RuAsP<sub>3</sub> [Pc]
functional: r2SCAN+rVV10
magnetic moment per atom: 0.00 μB/atom

Sn<sub>2</sub>Sb<sub>2</sub>Se<sub>5</sub> [P-3m1]
functional: DFT-r2SCAN
volumetric mass density: 5.80 g/cm^3
E<sub>compound</sub> − E<sub>competing</sub> phases: 36 meV atom⁻¹
cohesive energy: 3.02 eV per atom

Mg<sub>3</sub>VO<sub>4</sub> [Pm-3m], temperature: 300
functional: r2SCAN+U
Γ<sub>4ph</sub>/Γ<sub>total</sub> of heat-carrying phonons at 300 K (r2SCAN+U, BTE): 7.9 %
mean free path at which the normalized cumulative κ<sub>ph</sub> reaches 0.5 at 300 K in r²SCAN+U BTE calculations: 87.8 nm

Er<sub>4</sub>Al [I4/mmm]
functional: DFT-r2SCAN
volumetric mass density: 8.36 g/cm^3
N(E<sub>F</sub>): 1.03 per eV per atom

Sr<sub>2</sub>Cu<sub>3</sub>Zn<sub>8</sub>Al<sub>6</sub>(11-20) [R-3m]
functional: DFT-PBEsol
E<sub>surf</sub>: 1.11 J/m²

GaP2RbSi7 [P21/m], temperature: 300
functional: Boltzmann equation in r2SCAN
mean relative phonon linewidth at 300 K (r2SCAN): 0.6 %
off-diagonal share of the lattice thermal conductivity at 300 K from r2SCAN Boltzmann transport: 2.18 %

V2SiO4 [Pmma]
functional: r2SCAN+U
largest site-resolved magnetic moment: 2.15 Bohr magnetons
saturation magnetic polarisation J<sub>s</sub>: 0.00 T
energy gain of the FM state over the most stable alternative spin configuration: -227 meV per magnetic atom

PtIrTeSe<sub>3</sub> [Pm]
functional: DFT-r2SCAN
magnetic moment per atom: 0.00 μB/atom

tetragonal scheelite BiVO<sub>4</sub>
functional: DFT-r2SCAN
volumetric mass density: 7.06 g/cm^3
E<sub>compound</sub> − E<sub>competing</sub> phases: -62 meV atom⁻¹
cohesive energy: 5.17 eV per atom
lab value: BiVO4 (pucherite, Pbcn): density = 6.57 g/cm³ (calculated from X-ray cell)

Sr<sub>3</sub>AgHBrF<sub>3</sub>(001) [Pmmn]
functional: DFT-r2SCAN
valence band maximum below the vacuum level: 3.97 eV

Ga2AlO4 [R3m], (11-20) surface
functional: DFT-r2SCAN
E<sub>surf</sub>: 1.49 J/m²

Ni<sub>5</sub>O<sub>7</sub> [C2/m], temperature: 300
functional: Boltzmann equation in r2SCAN+U
remark: without scattering by spins
Tr(κ<sub>ph</sub>)/3 at 300 K from the phonon Boltzmann equation at the r2SCAN+U level: 17.77 W m⁻¹ K⁻¹
lowest directional κ<sub>L</sub> at 300 K (r²SCAN+U): 9.35 W m⁻¹ K⁻¹
lattice thermal conductivity anisotropy κ<sub>max</sub>/κ<sub>min</sub> at 300 K (r2SCAN+U): 3.2